According to HSE06+D3(BJ), BiZnPTe in R-3m, rhombohedral has a calculated electronic band gap of 0.9 eV.